DFT results

SevenNet-0 (machine-learned potential) run on TaCoW2 in F-43m (remark: not the ground state) finished: ΔHf = -0.11 eV per atom
PBE+U run on Li5Ni2Fe5O12 in C2 finished: ΔHf = -1.83 eV per atom
DFT (PBE) run on MgNd10FeSb4 in I422 finished: ΔHf = -0.54 eV per atom
DFT (PBEsol) run on cubic As3In4Sb in P-43m finished: ΔHf = -0.16 eV per atom
DFT (PBEsol) run on tetragonal thallium gallium fluoride (TlGaF4) in I-4m2 finished: ΔHf = -2.28 eV per atom
DFT (PBE) run on monoclinic scandium gallium aluminum nitride (ScGaAl2N4) in Pm (remark: doubtful: it includes the strain energy of another functional's geometry) finished: ΔHf = -1.31 eV per atom
DFT (PBE) run on monoclinic Ni2Cu9In9 intermetallic in P2/m finished: ΔHf = -0.04 eV per atom
PET-MAD-S 1.6 (machine-learned potential) run on monoclinic tungsten titanium molybdenum sulfide (WTiMo2S8) in Pm (remark: doubtful: it includes the strain energy of another functional's geometry) finished: ΔHf = -0.94 eV per atom
RPBE run on orthorhombic MnFeNi6 intermetallic in Cmmm (remark: doubtful: it includes the strain energy of another functional's geometry) finished: ΔHf = -0.09 eV per atom
DFT (PBE) run on tetragonal potassium strontium cobalt arsenide (KSr4Co10As10) in I4/m finished: ΔHf = -0.56 eV per atom
SCAN run on monoclinic gallium aluminum phosphide (Ga2AlP3) in Cm, Cm atomic arrangement with 39% mixed pairs (remark: doubtful: it includes the strain energy of another functional's geometry) finished: ΔHf = -0.55 eV per atom
DFT (LDA) run on monoclinic tantalum tungsten titanium carbide (Ta4WTi2C7) in Cm (remark: doubtful: it includes the strain energy of another functional's geometry) finished: ΔHf = -0.73 eV per atom